Simulation summary

Crystal & Symmetry & Theory & Crystallographic density D$_{x}$ [g/cm3] & ΔE vs. competing phases [meV per atom] & Cohesion energy [eV per atom] & DOS at the Fermi level [per eV per atom] \\
\hline
SrCa$_{3}$Pt & Cmmm, orthorhombic & DFT-r2SCAN & 3.79 & 33 & 3.23 & 0.68 \\
GeSb$_{3}$Se$_{6}$ & R3, rhombohedral & DFT-r2SCAN & 4.76 & 101 & 2.85 & 0.35 \\